r2SCAN+rVV10 run on amorphous SiO2 with 2.1 OSiMe3 and 2.1 OH per nm², F atom (in F5Mo; bonded to Mo; one of 5 alike) of reacted MoF6 (split into CH3F5Mo (with CH3 from the slab, with no bond to the surface) and F (on Si)), coverage 0.69 per nm² (remark: one small patch, and a learned potential made the glass; the surface is metastable, as it has a lower form; other products may be lower) finished: interatomic distance between bonded F and Mo atoms = 1.84 Å, height z (z = 0 at the top heavy atom of the adsorbate-free surface) = 1.4 Å
DD-PBE0 run on substitutional nitrogen impurity (N_O) in amorphous InGaZnO₄ prepared by melt quenching at 270 K/ps (remark: a learned potential made the glass; not checked against measurements, and a related check on crystals missed) finished: std. dev. of the charge-state transition level ε(+1/-1) over sites = 0.30 eV, width (standard deviation) of the distribution over sites of VBM-referenced (+1/-1) transition levels = 0.29 eV
rev-vdW-DF2 run on HCO adsorbed on Ir(211) finished: sum of net atomic Bader charges over the adsorbate = -0.31 e, adsorption-induced work function shift Δφ for a surface area of 1.09 nm² per adsorbate = -0.16 eV, highest harmonic vibrational frequency of the adsorbate = 2894 1/cm
r2SCAN run on TiSi2 (Fddd), C54 structure, axes b < a < c, in compression along [001], other stresses relaxed (remark: past the first instability in r2SCAN) finished: stiffness of the softest long-wavelength acoustic mode at 16% compressive strain = -30.6 GPa
r2SCAN-D4//rev-vdW-DF2 run on solid W(C8H10NO)2O2 (C8H10NO has SMILES CC(C)([O-])c1ccccn1), molecular crystal, space group Pbca, 8 formula units per primitive cell (remark: the same calculation in rev-vdW-DF2 missed its lab check on differences between like compounds) finished: magnitude of the static lattice energy (vibrations neglected) = 170.6 kJ/mol, sublimation enthalpy at 298 K from the static energy with a −2RT correction = 165.7 kJ/mol, DFT-D4 dispersion term in the electronic sublimation energy = 75.3 kJ/mol
HSE06 run on LaPd₂In (P6₃/mmc), r2SCAN structure finished: G/A (ballistic) across (0001) = 0.374 ×10¹⁵ S/m², G/A (ballistic) across (101̄0) = 0.605 ×10¹⁵ S/m², G/A (ballistic) across (112̄0) = 0.595 ×10¹⁵ S/m², G/A (ballistic) across (101̄1) = 0.580 ×10¹⁵ S/m²
r2SCAN+rVV10 run on clean GaN(101̄0), Cl atom (bonded to Ga of the surface) of the adsorbed product of the step MoO2Cl2 → MoO2Cl* + Cl*, coverage 1.01 per nm² (remark: the product may have lower forms) finished: r(Cl_ads–Ga_surf) = 2.15 Å, height z (z = 0 at the top heavy atom of the adsorbate-free surface) = 2.1 Å
RPBE + transition-state theory with r2SCAN vibrations run on NiSi (Pnma), Si vacancy (remark: the same calculation in r2SCAN missed its lab check on diffusion in compounds) finished: lg D of the migrating defect in the [100] direction (a axis), D in cm² s⁻¹, 300 °C = -13.5
ωB97X-D3(BJ) run on product complex of the gas-phase ligand exchange Cu(Me-amd) + SiH2Cl2 → CuCl + SiH2ClN(C(CH3)(NCH3))(CH3), singlet; Me-amd: N,N'-dimethylacetamidinate finished: Cu-N internuclear distance for the bond broken in going from reactants to products = 1.91 Å, Cu-N MBO (bond broken on reaction) = 0.59, Si-Cl internuclear distance for the bond broken in going from reactants to products = 3.82 Å, Si-Cl MBO (bond broken on reaction) = 0.03, Cu-Cl bond distance (bond that forms during the reaction) = 2.10 Å, MBO of the Cu–Cl bond that forms in the reaction = 0.94
PBEsol run on calcium-doped HfO₂ in the polar Pca2_1 phase, Ca on 3.12% of cation sites with compensating V_O on 1.56% of O sites, (001) film at -1% biaxial strain, one quasi-random Hf31CaO63 cell, uniform polarization reversal with oxygen crossing the cation planes, through Pbcm (remark: not checked against measurements) finished: switching barrier Eb = 160.0 meV per formula unit, energy of the switched state referenced to the as-built state, dopants staying on the same sites = -0.1 meV per formula unit, half the switched polarization along c = 65.8 μC/cm2
HSE06 at r2SCAN's lattice run on HfSiO4 (I41/amd), Al on Si's site, charge -1, D2d symmetry, local vibrational mode: the only one, 2-fold degenerate, in a phonon gap (remark: its lab check passed, but had no case like this) finished: ν_harm = 823 1/cm
r2SCAN run on D022 HfGa₃, r2SCAN structure finished: G/A (ballistic) across (001) = 0.463 ×10¹⁵ S/m², G/A (ballistic) across (100) = 0.526 ×10¹⁵ S/m², G/A (ballistic) across (110) = 0.480 ×10¹⁵ S/m², G/A (ballistic) across (101) = 0.525 ×10¹⁵ S/m², G/A (ballistic) across (111) = 0.484 ×10¹⁵ S/m²